Simulation summary

r2SCAN meta-GGA predicts that Ni2Sn5 (I4/mmm, tetragonal) has a net magnetic moment μ of 0.00 μB/atom.

r2SCAN meta-GGA gives Ba2CrS4 (P21/m, monoclinic) a calculated electronic band gap of 0.75 eV.

r2SCAN+rVV10 gives barium diselenide (I4/mcm, tetragonal) an average surface energy γ_avg of the Wulff particle of 0.57 J m⁻², a surface area fraction of the dominant form on the equilibrium crystal shape of 64 %, an equilibrium morphology flatness of 1.12, a degree of elongation of the equilibrium particle shape of 1, a Wulff shape sphericity Ψ of 0.91 and a formation energy of a 5 nm nanoparticle of -1.484 eV per atom.

HSE06+D3 predicts that h-boron nitride has a calculated electronic band gap of 4.98 eV. In the lab, BN (P63/mmc) shows a band gap of 6.0 eV (hexagonal).

r2SCAN meta-GGA gives KSr3Ir8 (R32, rhombohedral) a modulus of elasticity in shear of 24 GPa and an E of 66 GPa.

HSE06 hybrid DFT predicts that Ba3Bi2Se6 (C2/m, monoclinic) has a calculated smallest direct gap of 1.28 eV and a calculated band gap with SOC of 0.87 eV.

HSE06 hybrid DFT predicts that Zn4AlAsS4 (I-4, tetragonal) has a calculated electronic band gap of 2.87 eV.

r2SCAN0 predicts that Cs15Ca16NiI16Br32 (Cm, monoclinic) has a D_calc of 3.86 g/cm3 and an energy relative to competing phases of 23 meV atom⁻¹.

HSE06 with spin-orbit coupling predicts that PbLaS (Pmmn, orthorhombic) has a calculated electronic band gap of 0.00 eV.

r2SCAN meta-GGA gives sodium octafluorotantalate (C2/c, monoclinic) a D_calc of 4.60 g/cm3, an energy relative to competing phases of -43 meV atom⁻¹ and a cohesive energy per atom of 4.85 eV per atom.

r2SCAN meta-GGA gives NaLaTa2O7 (Cmc21, orthorhombic) a bulk modulus B_0 of 137 GPa.

r2SCAN+rVV10 gives Mg3BeB16 (Pm, monoclinic) an atomic volume of 8.9 Å³/atom.